Calculated properties

* RuMo7 (space group Im-3m): HSE06 bulk modulus 294 GPa
* MgAs2O6 (space group P-31m): MACE-MPA-0 (machine-learned potential) bulk modulus 130 GPa
* CsMgP (space group P4/nmm): MACE-MPA-0 (machine-learned potential) bulk modulus 24 GPa
* InCuNi2 (space group P4/mmm): r²SCAN bulk modulus 161 GPa